Simulation summary

an extra Ti atom in amorphous AlN, mean over cells' lowest sites by r2SCAN+rVV10 on r2SCAN geometries (remark: not checked against measurements; a learned potential made the glass) => (+4/+2) CTL above the VBM 0.73 eV
elementary step SiH₃Cl* → SiH₂Cl* + H* on the Cl-precovered (6.3 per nm²) Si-terminated PtSi(011) surface, axes b < a < c, surface cell area 1.58 nm² by rev-vdW-DF2 (remark: this method missed its lab check on clean surfaces' barriers) => Ea from the adsorbed reactant 0.70 eV, transition-state energy referenced to the vapour-phase reactant 0.45 eV